Calculated properties

With DFT-r2SCAN, we obtain for Co-site Ga in CoPtGeSi [No. 26] (site fraction 1/8) a lattice parameter a of 3.498 Å, a b lattice parameter of 5.969 Å, a c-axis lattice parameter of 5.404 Å, a mean distance between the dopant and its 10 nearest neighbours of 2.640 Å and a relative change in volume per atom of 1.938 %.